Computed values

formula; space group; system; theory; remark; result
Ba3Sb2O; Pbam, orthorhombic; neutral O vacancy, O-rich growth conditions; r2SCAN+rVV10; -; E_f 4.99 eV
Ag2In2SiS6(010) slab; Cc, monoclinic; terminated by S (out of SiS4) over SiS3 (out of SiS4) and Ag, from the bulk band edges; r2SCAN meta-GGA; -; electron affinity χ 4.93 eV
LaV2Al20(100) slab; Fd-3m, cubic; terminated by 2 Al over LaAl4; r2SCAN meta-GGA; -; vacuum work function 4.02 eV
La5ZnTe4; I4/m; (110) surface, ending in LaTe over Te; r2SCAN+rVV10; -; vacuum work function 3.03 eV
MgPSeS2; C2/m, monoclinic; F on the S site, at the allowed chemical potentials that minimize its formation energy; r2SCAN+rVV10 with HSE06 band edges; -; "E_f(q = +1, EF = E_VBM) 0.70 eV; E_f(q = 0, EF = E_VBM) 1.55 eV; E_f(q = -1, EF = E_VBM) 2.78 eV"
c-Si; -; defect pair of Zn at a substitutional site and the H interstitial; HSE06 hybrid DFT; -; "E(0/-) - E_VBM 0.25 eV; E_CBM - E(0/-) 0.89 eV"
Na2Li(NH2)3; P4_2/m, tetragonal; H vacancy, Wyck. 8k, frac. coords. 0.24 0.31 0.43, μi fixed by coexistence of the crystal's decomposition phases; r2SCAN with HSE06 band edges; further charges may be stable; defect formation energy at mid-gap 1.75 eV
AgGa(Te0.75S0.25)2; I-42d, tetragonal; random alloy; r2SCAN+rVV10; -; E_form -0.36 eV atom⁻¹
rutile MgF2; P42/mnm; Cl on F's site, in the growth that favours it most; r2SCAN with HSE06 band edges; -; defect formation energy at mid-gap 1.30 eV
α-Al2O3; R-3c; F on O's site next to a vacancy of O; r2SCAN meta-GGA; -; "E_bind (F_O (q = +1) + V_O (q = +2) -> (F_O–V_O) (q = +3), positive if bound) -0.72 eV; E_bind (F_O (q = +1) + V_O (q = +1) -> (F_O–V_O) (q = +2), positive if bound) -0.40 eV; E_bind (F_O (q = +1) + V_O (q = 0) -> (F_O–V_O) (q = +1), positive if bound) 0.06 eV; E_bind (F_O (q = +1) + V_O (q = -1) -> (F_O–V_O) (q = 0), positive if bound) 1.26 eV; E_bind (F_O (q = -1) + V_O (q = 0) -> (F_O–V_O) (q = -1), positive if bound) 1.30 eV"
bixbyite In2O3; -; defect pair of Zr on the In site and the H interstitial; HSE06 hybrid DFT; -; "E_bind (Fermi level at the host's own trapped hole's level, positive if bound) -0.32 eV; E_bind (Fermi energy at mid-gap, positive if bound) -0.32 eV; E_bind (Fermi energy at the conduction band edge, positive if bound) -0.32 eV; E_bind (neutral defects, positive if bound) -0.32 eV"
alpha-GaN; -; defect pair of Si on the Ga site and a N vacancy; HSE06 hybrid DFT; -; "E_bind (Fermi energy at mid-gap, positive if bound) -1.35 eV; E_bind (Fermi energy at the conduction band edge, positive if bound) -0.14 eV; E_bind (neutral defects, positive if bound) -0.14 eV"
MgCd4Te5; R3m; Li on Mg's site, in the growth that favours it most; r2SCAN+rVV10 with HSE06 band edges; -; "E_f(q = +1, EF = E_VBM) 1.20 eV; E_f(q = 0, EF = E_VBM) 1.00 eV; E_f(q = -1, EF = E_VBM) 1.09 eV"
ScHf4N5(10-11) slab; R-3m, rhombohedral; terminated by half a layer of Sc over N; r2SCAN meta-GGA; -; outward relaxation of surface Sc atoms relative to the slab center -0.15 Å
In2GeSe(101) slab; I-42d, tetragonal; terminated by half a layer of In over Se, from the bulk band edges; r2SCAN+rVV10; -; ionization energy 5.14 eV
CrV2S4; C2/m, monoclinic; neutral S vacancy, Wyckoff 4i, x = 0.37, y = 0, z = 0.03, sulfur-rich growth; r2SCAN meta-GGA; -; "E_f (unrelaxed) 3.61 eV; ΔM_net 0.1 μ_B"